Computed values

Within r2SCAN meta-GGA, the (001) surface of MgSnN2 (space group Pna21) (remark: may be polar) is found to have a γ_surf of 2.20 J/m².
Within r2SCAN meta-GGA, the (110) surface of Co20Ni3B6 (space group Fm-3m) is found to have a γ_surf of 2.58 J/m².
Within r2SCAN meta-GGA, the (313̄) surface plane of LaYO₃ (space group Cm) is found to have a γ_surf of 1.02 J/m².
The (221) surface plane of MnO₂ (space group Pbcn) was studied in r2SCAN+U, where its γ_surf equals 1.48 J/m².
Within r2SCAN meta-GGA, the (111) surface plane of K₃MoN₃ (space group Cmcm) is found to have a γ_surf of 0.77 J/m².
Within r2SCAN meta-GGA, the (-112) surface of Y2Zr2O7 (space group P-1) is found to have a γ_surf of 0.94 J/m².
Within r2SCAN meta-GGA, the (211) surface plane of AgGaS₂ (space group I4/mcm) (remark: perhaps lowered by a distortion) is found to have a γ_surf of 0.18 J/m².
The (202̄1) surface plane of Nb₃Mn₃AlSi₂ (space group P6̄2m) was studied in r2SCAN meta-GGA, where its γ_surf equals 2.12 J/m².
The (100) surface plane of Ti₃Nb₂Fe₃Ru₂Sb₅ (space group Imm2) was studied in DFT (PBEsol), where its γ_surf equals 1.82 J/m².
The (101̄2) surface plane of MnFeRuO₆ (space group P312) was studied in r2SCAN+U (remark: may be polar), where its γ_surf equals 1.05 J/m².
The (101̄1) surface plane of ε-TiO was studied in r2SCAN meta-GGA, where its γ_surf equals 1.73 J/m².
Within r2SCAN meta-GGA, the (11̄1) surface plane of Rb₄KBaMg₈Ga₈(NO)F₄₈·2H₂O (space group P1) (remark: perhaps lowered by a distortion) is found to have a γ_surf of 0.52 J/m².